Calculated properties

| compound | symmetry | theory | result |
|---|---|---|---|
| Cs2Mo3O9(SeO3) | P63 | r2SCAN | electron mass (in the ab plane) 5.9 m_e |
| monoclinic Rb$_{2}$KNpF$_{6}$ | P2$_{1}$/c, #14 | r2SCAN | electron mass (at 3° from the normal to the ab plane) 0.52 m_e; electron mass (across that direction) 0.55 m_e |
| hexagonal RaMn(CO$_{3}$)F$_{2}$ | P6$_{3}$/m, #176 | r2SCAN+U | electron mass (in the ab plane) 0.46 m_e; electron mass (along c) 0.65 m_e |
| monoclinic BaBiMgF$_{7}$ | P2$_{1}$/c, #14 | r2SCAN | electron mass (at 3° from a) 1.3 m_e; electron mass (along b) 3.9 m_e; electron mass (at 3° from the normal to the ab plane) 9.1 m_e |
| monoclinic AgGaSeS | Cc, #9 | r2SCAN | electron mass (at 22° from the normal to the ab plane) 0.14 m_e; electron mass (at 22° from a) 0.16 m_e; electron mass (along b) 0.16 m_e |
| triclinic Li$_{4}$PdP$_{2}$S$_{8}$ | P$\bar{1}$, #2 | r2SCAN | electron mass (at 15° from a) 1.4 m_e; electron mass (at 22° from [01−1]) 3.4 m_e; electron mass (at 24° from [011]) 15 m_e |
| tetragonal Rb$_{3}$Au$_{2}$I | I4/mmm, #139 | r2SCAN | electron mass (in the ab plane) 0.41 m_e; electron mass (along c) 2.4 m_e |
| orthorhombic lanthanum titanium trioxide | Pnma, #62 | r2SCAN+U | electron mass (along a) 1.3 m_e; electron mass (along c) 1.4 m_e; electron mass (along b) 4.2 m_e |
| triclinic Rb$_{4}$TiO$_{4}$ | P$\bar{1}$, #2 | r2SCAN | electron mass (at 27° from [10−1]) 0.52 m_e; electron mass (at 21° from the normal to the ac plane) 0.57 m_e; electron mass (at 6° from [101]) 0.61 m_e |
| monoclinic Lu$_{2}$Hf$_{2}$O$_{7}$ (lutetium hafnate) | C2/m, #12 | r2SCAN | electron mass (at 15° from the normal to the ab plane) 0.45 m_e; electron mass (along b) 0.49 m_e; electron mass (at 15° from a) 0.49 m_e |
| C18H10F4 | P-1 | r2SCAN+rVV10 | electron mass (at 5° from a) 1.9 m_e; electron mass (at 7° from the normal to the ac plane) 4.9 m_e; electron mass (at 2° from the normal to the ab plane) 46 m_e |
| C10H12N2O2 | P-1 | r2SCAN+rVV10 | electron mass (at 19° from [1−10]) 3.4 m_e; electron mass (at 8° from [101]) 11 m_e; electron mass (at 32° from [11−1]) 16 m_e |
| monoclinic ordered MgSnAs$_{0.5}$P$_{1.5}$ | C2, #5 | r2SCAN+rVV10 | electron mass (at 18° from a) 0.16 m_e; electron mass (along b) 0.17 m_e; electron mass (at 18° from the normal to the ab plane) 0.17 m_e |
| CsZnPuTe3 | Cmcm | r2SCAN+rVV10 | electron mass (along c) 1.9 m_e; electron mass (along a) 6.7 m_e |
| orthorhombic RbSr$_{4}$(BO$_{3}$)$_{3}$ | Ama2, #40 | r2SCAN | electron mass (along b) 0.45 m_e; electron mass (along a) 0.49 m_e; electron mass (along c) 0.56 m_e |
| monoclinic Mg$_{7}$Si$_{8}$O$_{22}$(O$_{2}$) | C2/m, #12 | r2SCAN | electron mass (at 29° from the normal to the ab plane) 8.0 m_e; electron mass (at 3° from [10−1]) 22 m_e |